Calculated properties

We ran r2SCAN+rVV10 on Rb₂SnO₂ in P1̄, No. 2 and found that its volumetric mass density is 4.47 g/cm³, its E_compound − E_competing phases is -12 meV per atom and its cohesive energy (E_coh) is 3.71 eV/atom.
When YInS₃ in P2₁/m, No. 11 is calculated with HSE06, the calculated minimum direct band gap is 3.04 eV.
We ran r2SCAN on BaSi₄O₉ in P6̄c2, No. 188 and found that its volumetric mass density is 3.80 g/cm³, its E_compound − E_competing phases is 9 meV per atom and its cohesive energy (E_coh) is 6.41 eV/atom.
We ran r2SCAN on Nb₃NiSi₃ in C2/m, No. 12 and found that its mean atomic volume is 14.5 Å³/atom.
We ran r2SCAN+rVV10 on ordered RhIn₀.₇₅Ga₀.₂₅ in P4/mmm, No. 123 and found that its elastic shear modulus is 74 GPa and its E is 196 GPa.
When a (103) slab of Th₅SiS₄ in Immm, No. 71 is calculated with r2SCAN, the work function Φ is 2.72 eV.
When a (001) slab of TbSbO₄ in P1̄, No. 2 is calculated with r2SCAN, the E_surf is 1.20 J m⁻².
We ran HSE06 on KAs in P2₁2₁2₁, No. 19 and found that its calculated E_gap is 1.32 eV.
We ran HSE06 on BaSrLaBiO₆ in P1̄, No. 2 and found that its calculated E_gap is 3.56 eV.
We ran rev-vdW-DF2 on Bi₃AsTe₃S₃ in Cm, No. 8 and found that its net spin moment is 0.00 Bohr magnetons per atom.
We ran Boltzmann equation in r2SCAN+rVV10 on AgCuHgGeSe₄ in I4̄, No. 82 (temperature: 300) (remark: without scattering by electrons) and found that its direction-averaged lattice thermal conductivity κL at 300 K from dispersion-corrected r2SCAN is 0.41 W/m-K, its minimum principal component of κph(300 K) from the BTE at the r²SCAN level is 0.35 W/m-K and its κL,max/κL,min at 300 K (r2SCAN, BTE) is 1.27.
We ran r2SCAN on Be₂SnSiSb₄ in I4̄, No. 82 and found that its mean atomic volume is 26.4 Å³/atom.
We ran r2SCAN+rVV10 on LaBi₃Te₆ in P2₁/m, No. 11 and found that its volumetric mass density is 7.11 g/cm³, its E_compound − E_competing phases is 27 meV per atom and its cohesive energy (E_coh) is 3.31 eV/atom.
We ran r2SCAN, of the electrons alone, at long wavelengths on GaSe₂ in P1̄, No. 2 and found that its birefringence δ is 0.387 and its refractive index is 2.584.
When Ti4CuGa5 in P4/m is calculated with phonons alone in r2SCAN, at 300 K, the electron MFP at 300 K (r²SCAN, incl. SOC correction if any) is 4.0 nm and the phonon contribution to the electrical resistivity at 300 K at the r2SCAN level, with any spin-orbit coupling (SOC) correction included is 45.59 uOhm cm.
When chalcopyrite BeSnAs₂ is calculated with AMSET without the carriers' screening of phonons (r2SCAN's bands fitted to HSE06's, with spin-orbit coupling), the AMSET-predicted Seebeck coefficient α at 900 K for 10¹⁹ cm⁻³ electron doping is -438 uV/K, the Fröhlich scattering rate for electrons in the pristine material at 900 K is 48.1 per ps and the ratio of POP to total scattering rate for electrons in the pristine crystal at T = 900 K is 87 %.
We ran r2SCAN on tetragonal Zn₂TiO₄ and found that its electronic contribution to the dielectric constant from r2SCAN is 4.85.
We ran Boltzmann equation in PET-MAD, on a structure that the potential relaxed and DFT didn't on ZnO in P6₃mc, No. 186 (temperature: 300, grain: 20) and found that its mean LTC in 20 nm grains at 300 K from Boltzmann transport calculations using a machine-learned force field is 11.52 W/m-K.
When Ba8Pt3P in R-3m is calculated with r2SCAN, the net spin moment is 0.00 Bohr magnetons per atom.
When FeCrWO₆ in P4₂nm, No. 102 is calculated with r2SCAN+U, the largest atomic magnetic moment is 3.97 Bohr magnetons, the spontaneous magnetization is 0.25 T and the energy by which FM order is favored over the best competing order is -73 meV per magnetic atom.
When a (112̄0) slab of Ta₄Ru in R3̄m, No. 166 is calculated with r2SCAN, the E_surf is 2.71 J m⁻².
We ran r2SCAN on a (112) slab of Hf₄GaSi in P4/mcc, No. 124 and found that its E_surf is 2.18 J m⁻².
When Ag₂HgGeTeS₃ in Cm, No. 8 is calculated with HSE06, the mean atomic volume is 25.3 Å³/atom.
We ran HSE06 on huntite-type YGa₃(BO₃)₄ in R32, No. 155 and found that its calculated E_gap is 6.73 eV.